Simulation summary

r2SCAN run on nickel sulfide (Ni3S2) (No. 155) finished: elastic shear modulus = 62 GPa, E-modulus = 162 GPa